Calculations on the band of the wag of CH2 bonded to C and Zn (mixed with the rock of CH3 bonded to C; one mode per cell) at the reacting site after the step O-H* + ZnEt2 → O-ZnEt* + C2H6 on hydroxylated monoclinic HfO₂(1̄11) slab carrying 2.3 bridging and 2.3 terminal OH groups per square nanometer (simulation cell of 1.3 nm²) with DFT (PBEsol) (remark: such values missed their lab check in r2SCAN+rVV10; the product may have lower forms) yield a harmonic wavenumber of 1142 cm-1.